Computed values

crystal, case, functional, remark, result
amorphous carbon-doped silicon oxide (SiCOH) with a methyl/Si molar ratio of unity (represented by Si22C22O33H66), "reaction Si-CH3 + HBr → Si-Br + CH4 of one molecule with one Si-CH3 bond, one bond chosen for product stability, 1.85 Å long, coordination 2 O + 2 C at the attacked Si and 3 H + 1 Si at the leaving C, angles to the bond at that C 111°, 111°, 112°", rev-vdW-DF2 on r2SCAN+rVV10 geometries, the same calculation in r2SCAN+rVV10 missed its lab check on reaction energies; the glass is a bond-switching model, "ΔEr (free gas + empty glass → reacted glass + free gaseous byproduct, < 0 if favorable) -1.15 eV"
reaction Co(tmeda)(C2H4)Cl* → Co(tmeda)Cl* + C2H4* on Co(0001), tmeda: tetramethylethylenediamine, r2SCAN+rVV10//rev-vdW-DF2, this method puts whole depositions too far uphill; a bond is so stretched that an adsorbate may be little more than its pieces; its magnetic state may differ from rev-vdW-DF2's; a pose with a barely broken bond is lower, energy of reaction with all species adsorbed separately -0.61 eV
reaction Hf(N(CH3)2)2(NH3)(Cp)* → Hf(N(CH3)2)2(Cp)* + NH3* on Hf/N-terminated HfN(100), -, rev-vdW-DF2, this method puts whole depositions too far uphill, energy of reaction with all species adsorbed separately -0.87 eV
reaction Ru(dmpd)2* → Ru(dmpd)* + dmpd* on Ru(0001), "dmpd: 2,4-dimethylpentadienyl", r2SCAN+rVV10//rev-vdW-DF2, this method puts whole depositions too far uphill, energy of reaction with all species adsorbed separately -3.33 eV
reaction SiN(CH3)2* → N(CH3)2* + Si* on Ru/Si-terminated CsCl-type RuSi(110) precovered with 14.4 Si per nm², 0.97 nm² of surface per periodic cell, optB88-vdW//rev-vdW-DF2, not checked against measurements; the surface itself rearranges; an adsorbed state may be short-lived, energy of reaction with all species adsorbed separately 0.02 eV
Al(CH3)Cl* → AlCl* + CH3* on Al/Ru-terminated RuAl(110), -, optB88-vdW//rev-vdW-DF2, this method puts whole depositions too far uphill, energy of reaction with all species adsorbed separately 0.00 eV
"fragmentation of surface-bound CHCN into CH and CN adsorbates on NiSi(010) (Ni and Si in the terminating layer, unit cell edges b < a < c)", -, r2SCAN+rVV10//rev-vdW-DF2, not checked against measurements, energy of reaction with all species adsorbed separately -0.22 eV
"AlN(10-10), with one OH on each top Al and one H on each top N", "etch step *Al + *NH + HCl(g) + H2O(g) → *Al-Cl + *NH-H + H2O(g) (HCl splitting its H-Cl bond over Al and NH, with H2O as the proton's relay), 0.93 nm² cell", r2SCAN+rVV10, "not checked against measurements; other bonds change too; the surface is metastable, as it has a lower form", "rxn energy (sep. reactants → sep. products, best site found) 1.14 eV"
cleavage of SiH3CH3* into SiH2CH3* + H* on a δ-Ni2Si(100) slab (cell axes b < a < c) terminated by Ni and pre-covered by 13.4 Si per nm², 1.05 nm² of surface per periodic cell, RPBE//rev-vdW-DF2, not checked against measurements; the surface itself rearranges, energy of reaction with all species adsorbed separately -1.33 eV
densified amorphous SiO2, "reaction Si-O + HCl → Si-Cl + H-O of one molecule with one Si-O bond, at one 1.62 Å bond picked as typical, with the attacked Si bonded to 4 O, and the leaving O to 2 Si at an angle of 137° to the bond", r2SCAN+rVV10, this method missed its lab check on reaction energies; the glass is a bond-switching model, ΔEr with respect to the isolated gas molecule and the empty glass host (exothermic if < 0) 1.91 eV
dissociation step *Zn(C2H5)Cl → *ZnCl + *C2H5 on the (111) facet of Ir, -, r2SCAN+rVV10//rev-vdW-DF2, this method puts whole depositions too far uphill; a bond is so stretched that an adsorbate may be little more than its pieces, energy of reaction with all species adsorbed separately -0.72 eV
reaction Pt(CH3)3(Cp)* → Pt(CH2)(CH3)2(Cp)* + H* on Pt(111), -, r2SCAN+rVV10//rev-vdW-DF2, "this method puts whole depositions too far uphill; an adsorbate's ring lies on the surface, and has nearly left its metal", energy of reaction with all species adsorbed separately -1.94 eV
Al(N(CH3)2)2* + CuCl* → Al(N(CH3)2)2Cl* + Cu* over the η2-CuAl(001) surface terminated by Al and Cu (cell axes b < c < a), -, r2SCAN+rVV10//rev-vdW-DF2, this method puts whole depositions too far uphill, energy of reaction with all species adsorbed separately 0.28 eV
"Si(100)(2×1)-Br, one Br atop each dimer atom", "etch step (*Si)2(*SiBr)SiBr + Br(g) → (*Si)2SiBr2 + *SiBr• (Br• breaking the Si-Si dimer bond), simulation cell with a 1.18 nm² cross-section parallel to the surface", rev-vdW-DF2//r2SCAN+rVV10, not checked against measurements; the product isn't quite the equation's; without the halogen atom's spin-orbit coupling, "ΔE (separated reactants → product, best site) -0.46 eV"
reaction HI* + O* → OH* + I* on Al-terminated D023-ZrAl3(110), -, optB88-vdW//rev-vdW-DF2, not checked against measurements, energy of reaction with all species adsorbed separately -1.32 eV
the reaction Al(CH2CHCH2)(CH3)2* → Al(CH2CHCH2)(CH3)* + CH3* on Al-terminated NiAl(100), -, RPBE//rev-vdW-DF2, this method puts whole depositions too far uphill, energy of reaction with all species adsorbed separately -0.51 eV
the reaction ScBr3* + Si* → ScBr2* + SiBr* on Sc/Si-terminated ScSi(010) (axes c < a < b), -, rev-vdW-DF2, this method puts whole depositions too far uphill; an adsorbate has partly split, energy of reaction with all species adsorbed separately 1.63 eV
otherwise H-covered Ge(001) with a (2×1) reconstruction, "reaction I* + H* → HI(g) (recombinative desorption) at the two atoms of one dimer (Ge-I and Ge-H), cell cross-section 2.56 nm² parallel to the surface", r2SCAN+rVV10, not checked against measurements, energy of reaction to the separated products 2.43 eV
the reaction CF3CHO* → CF3CO* + H* on Rh(100), -, rev-vdW-DF2, not checked against measurements, energy of reaction with all species adsorbed separately -0.66 eV
reaction Al(C2H5)(Cp)* → Al(Cp)* + C2H5* on Al-terminated Ni2Al3(10-11), -, r2SCAN+rVV10//rev-vdW-DF2, "this method puts whole depositions too far uphill; an adsorbate's ring lies on the surface, and has nearly left its metal", energy of reaction with all species adsorbed separately -0.08 eV
ligand detachment step from AlH(hfac)* to AlH* + hfac* at the Cu(111) surface, hfac: hexafluoroacetylacetonate, optB88-vdW//rev-vdW-DF2, this method puts whole depositions too far uphill, energy of reaction with all species adsorbed separately 1.82 eV
reaction TaCp2* + H* → Ta(Cp)* + CpH* on N-terminated ε-TaN(10-11), -, rev-vdW-DF2, this method puts whole depositions too far uphill, energy of reaction with all species adsorbed separately 0.49 eV
(100)-oriented Si0.5Ge0.5 with a 2×1 surface whose dimer atoms each carry one H, "etch step H(g) → H (on the site's neighbour Si), with none of the surface's bonds parted (the first reaction of H• near the Si-Si back bond of (*Si)2SiH2; once the site has reacted with 1 H2), near the site: one Si that starts bonded to Si at 2.35, Si at 2.36, Si at 2.39 and Ge at 2.41 Å, 1.22 nm² cell", rev-vdW-DF2//r2SCAN+rVV10, not checked against measurements; one random arrangement of the alloy, energy of the product state with respect to the non-interacting reactants -0.94 eV
"WSi2(112) surface reaction Si2H6* → SiH3SiH2* + H* (tetragonal structure, Si-terminated slab, 14.5 at./nm² of preadsorbed Si)", 1.24 nm² of surface per periodic cell, rev-vdW-DF2, not checked against measurements; the surface itself rearranges; the layer rearranges into a lower form than its reference; an adsorbed state may be short-lived; the search may have missed a lower arrangement of the layer, energy of reaction with all species adsorbed separately -1.17 eV